- layered trirutile LiNbMoO₆: r2SCAN meta-GGA formation energy per atom -2.48 eV per atom
- SrPd2P2 [P4/mmm]: r2SCAN meta-GGA formation energy per atom -0.89 eV per atom
- Cs2Se2O5 [C2/c]: r2SCAN meta-GGA formation energy per atom -1.35 eV per atom
- cubic LuRu₃C [Pm3̄m]: r2SCAN meta-GGA formation energy per atom -0.28 eV per atom
- LiIn2PS2 [P-4m2]: r²SCAN+rVV10 formation energy per atom -0.86 eV per atom
- trigonal Tl₂Pd₅Se₆ [P3̄m1]: r2SCAN meta-GGA formation energy per atom -0.40 eV per atom
- trigonal Ir₂AlSi₂ [P3̄m1]: r²SCAN+rVV10 formation energy per atom -0.64 eV per atom
- Pb4Bi2O7 [Fmm2]: r²SCAN+rVV10 formation energy per atom -1.23 eV per atom
- trigonal K₂LiAlF₆ [P3̄m1]: r2SCAN meta-GGA formation energy per atom -3.44 eV per atom
- KGa2Sn2 [I4/mmm]: r2SCAN meta-GGA formation energy per atom -0.18 eV per atom
- cubic lithium hexafluorogermanate [Fm3̄m]: HSE06 hybrid DFT formation energy per atom -2.60 eV per atom
- Ra2LaSbO6 [Fm-3m]: r2SCAN meta-GGA formation energy per atom -2.81 eV per atom
- tetragonal Sr₂CaWO₆: HSE06 hybrid DFT formation energy per atom -2.82 eV per atom
- rhombohedral Lu₂SiCl₂ [R3̄m]: r²SCAN+D4 formation energy per atom -1.75 eV per atom
- LaB2C4 [Pmma]: r2SCAN meta-GGA formation energy per atom -0.30 eV per atom
- Hg2AsCl [P2/m]: r²SCAN+D4 formation energy per atom -0.38 eV per atom
- trigonal Au₂In₃ [P3̄m1]: r2SCAN meta-GGA formation energy per atom -0.23 eV per atom
- tetragonal LiCaCo₄Si₄ [P4/mmm]: r2SCAN meta-GGA formation energy per atom -0.40 eV per atom
- LiCu3Zn2 [P-3m1]: r2SCAN meta-GGA formation energy per atom -0.10 eV per atom
- orthorhombic CsYHgSe₃ [Cmcm]: r²SCAN+rVV10 formation energy per atom -1.47 eV per atom
- rhombohedral NiSi₄ [R3̄m], spin-paired calculation: r2SCAN meta-GGA formation energy per atom -0.16 eV per atom
- rhombohedral Al₆Si₄Sb [R3̄c]: r2SCAN meta-GGA formation energy per atom 0.34 eV per atom
- hexagonal IrCd₅ [P6̄2m]: r2SCAN meta-GGA formation energy per atom 0.05 eV per atom
- NaCl-type cadmium(II) selenide: HSE06+D3 formation energy per atom -0.64 eV per atom [measured: CdSe (α, P63mc): formation enthalpy -143.1 kJ/mol (298 K)]